Computed values

Formula, System, Theory, "E − E_ref (PBEsol, ref: lower-energy structure in the trial report) [meV/atom]"
B1 ScS, compare: structure, PBEsol against the same structure relaxed again, 19